Simulation summary

optB88-vdW gives Y3Zn2CdIn6 (space group C2/m) (remark: doubtful: it includes the strain energy of another functional's geometry) an E_f of -0.41 eV/atom. HSE06 predicts that AuBiS2 (space group R-3m) ((0001)-plane biaxial strain: -1.5%) has a lowest ω_opt(Γ) (< 0 if imaginary) of 38.76 cm^-1. r2SCAN gives LaLu3O6 (space group Pmn21) a length of lattice vector a of 3.300 angstrom, a b-axis length of 5.965 angstrom, a lattice parameter c of 13.16 angstrom, a density ρ of 9.743 g/cc, a mean NN distance of 2.261 angstrom and a min. O–1NN distance of 2.165 angstrom. r2SCAN gives TiAuIn2 (space group P4/mmm) (-1.2% uniaxial strain along [001]) (remark: without LO-TO splitting) a highest phonon wavenumber at q = 0 (without LO–TO splitting) of 228 cm^-1. PBEsol gives Sc2AlTl (space group Fm-3m) an E_f of -0.36 eV/atom. r2SCAN gives L12 Pd3Sn a VRH shear modulus G of 61.84 GPa, a modulus of elasticity (Hill average) of 165.2 GPa, an elastic stiffness constant C11 of 230.7 GPa, an elastic stiffness constant C12 of 136.4 GPa, an elastic stiffness constant C44 of 74.19 GPa and a ν_VRH of 0.336. HSE06 gives Al2PN (space group P4/mmm) a computed Eg of 0.00 eV. MS-B86bl gives Zr2InAl (space group P4/mmm) a volume of 20.6 Å³ per atom.